Simulation summary

Hf4SiGe3 [Pm]
functional: DFT-PBEsol
longitudinal speed of sound in a polycrystal: 4.722 km/s
transverse speed of sound in a polycrystal: 2.674 km/s
elastic Debye temperature: 340.9 K

Cs2RbIrH6 [Fm-3m]
functional: BEEF-vdW
longitudinal speed of sound in a polycrystal: 2.742 km/s
transverse speed of sound in a polycrystal: 1.562 km/s
elastic Debye temperature: 193.9 K

GaAl4As5 [I-4]
functional: DFT-PBEsol
longitudinal speed of sound in a polycrystal: 5.580 km/s
transverse speed of sound in a polycrystal: 3.160 km/s
elastic Debye temperature: 368.9 K

Y2Rh6BC [Fm-3m]
functional: MACE-MPA-0 (machine-learned potential)
longitudinal speed of sound in a polycrystal: 5.501 km/s
transverse speed of sound in a polycrystal: 2.855 km/s
elastic Debye temperature: 388.4 K

Hf2PdPt5 [I4/mmm]
functional: DFT-PBEsol
longitudinal speed of sound in a polycrystal: 4.658 km/s
transverse speed of sound in a polycrystal: 2.525 km/s
elastic Debye temperature: 334.6 K

Al2NP [Pmc21]
functional: DFT-PBEsol
longitudinal speed of sound in a polycrystal: 8.737 km/s
transverse speed of sound in a polycrystal: 4.791 km/s
elastic Debye temperature: 649.0 K

Cu7Ag [Fm-3m]
functional: GFN1-xTB (tight binding)
longitudinal speed of sound in a polycrystal: 3.794 km/s
transverse speed of sound in a polycrystal: 1.724 km/s
elastic Debye temperature: 237.0 K

La6SbAs2Te3 [C2/m]
functional: DFT-PBEsol
longitudinal speed of sound in a polycrystal: 4.097 km/s
transverse speed of sound in a polycrystal: 2.272 km/s
elastic Debye temperature: 238.8 K

FeCo3Pt2 [P2/m]
functional: DFT-PBEsol
longitudinal speed of sound in a polycrystal: 5.164 km/s
transverse speed of sound in a polycrystal: 2.718 km/s
elastic Debye temperature: 391.8 K

Ti2Ru2CN [Imm2]
functional: DFT-PBEsol
longitudinal speed of sound in a polycrystal: 6.728 km/s
transverse speed of sound in a polycrystal: 3.582 km/s
elastic Debye temperature: 526.3 K

Ir4SbAs3Se4 [R3]
functional: DFT-PBEsol
longitudinal speed of sound in a polycrystal: 5.215 km/s
transverse speed of sound in a polycrystal: 3.006 km/s
elastic Debye temperature: 378.9 K

LaYSe3 [Fdd2]
functional: DFT-PBEsol
longitudinal speed of sound in a polycrystal: 3.645 km/s
transverse speed of sound in a polycrystal: 2.028 km/s
elastic Debye temperature: 214.3 K

Mg2SnGeN4 [Pc]
functional: DFT-PBEsol
longitudinal speed of sound in a polycrystal: 7.000 km/s
transverse speed of sound in a polycrystal: 3.855 km/s
elastic Debye temperature: 546.3 K

TiNi4Pt [F-43m]
functional: EAM (force field)
longitudinal speed of sound in a polycrystal: 5.160 km/s
transverse speed of sound in a polycrystal: 2.617 km/s
elastic Debye temperature: 378.4 K

Mg2SiGeAs4 [I-4]
functional: DFT-PBEsol
longitudinal speed of sound in a polycrystal: 4.926 km/s
transverse speed of sound in a polycrystal: 2.584 km/s
elastic Debye temperature: 298.2 K

Hf3ZrN4Se2 [Cm]
functional: DFT-PBEsol
longitudinal speed of sound in a polycrystal: 5.441 km/s
transverse speed of sound in a polycrystal: 3.005 km/s
elastic Debye temperature: 406.3 K

Ta10ZrV [C2/m]
functional: DFT-PBEsol
longitudinal speed of sound in a polycrystal: 4.191 km/s
transverse speed of sound in a polycrystal: 1.960 km/s
elastic Debye temperature: 252.8 K

Mg3GeC2N6 [C2/m]
functional: DFT-PBEsol
remark: doubtful: it relaxed to a cell whose proportions differ from the given one's by over 8%
longitudinal speed of sound in a polycrystal: 6.121 km/s
transverse speed of sound in a polycrystal: 2.784 km/s
elastic Debye temperature: 411.9 K

Zr8Co2NiPd [P422]
functional: DFT-PBEsol
longitudinal speed of sound in a polycrystal: 4.635 km/s
transverse speed of sound in a polycrystal: 1.823 km/s
elastic Debye temperature: 234.3 K

ScAgGa [Imm2]
functional: DFT-PBEsol
longitudinal speed of sound in a polycrystal: 4.833 km/s
transverse speed of sound in a polycrystal: 2.658 km/s
elastic Debye temperature: 336.7 K

ScRuNiGa [F-43m]
functional: PET-OMat-S (machine-learned potential)
longitudinal speed of sound in a polycrystal: 5.549 km/s
transverse speed of sound in a polycrystal: 2.926 km/s
elastic Debye temperature: 399.9 K

Sr3ZnN [Pm-3m]
functional: SevenNet-0 (machine-learned potential)
longitudinal speed of sound in a polycrystal: 4.122 km/s
transverse speed of sound in a polycrystal: 2.311 km/s
elastic Debye temperature: 246.7 K

Ca4LaYSe6 [C2/m]
functional: DFT-PBEsol
longitudinal speed of sound in a polycrystal: 4.806 km/s
transverse speed of sound in a polycrystal: 2.796 km/s
elastic Debye temperature: 315.5 K

HfRuCoGa [F-43m]
functional: PET-OMat-S (machine-learned potential)
longitudinal speed of sound in a polycrystal: 5.087 km/s
transverse speed of sound in a polycrystal: 2.721 km/s
elastic Debye temperature: 370.4 K